First-principles data

r2SCAN+rVV10 predicts that a substrate-free HfO<sub>2</sub> film 5 cation layers thick, cut parallel to the (101) plane of the tetragonal P42/nmc crystal (indexed on a 3.6 × 3.6 × 5.2 Å cell, with 3 HCl taken up on each face per 45 Å² cell) (remark: not checked against measurements; it may have no barrier to the lower form; only metastable) has an interlayer relaxation between cation layers 1 and 2 relative to the bulk (numbered from the surface, averaged over both faces) of 2.6 % and an interlayer relaxation between cation layers 2 and 3 relative to the bulk (numbered from the surface, averaged over both faces) of 0.9 %.